Computed values

r2SCAN gives GaZnPt₆ (Cmmm) (remark: doubtful: the cell and its end members may not have kept one structure) an energy of mixing ΔE_mix (reference states: Pt₃Zn and Pt₃Ga, both in space group I4/mmm) of -1.741 meV/atom.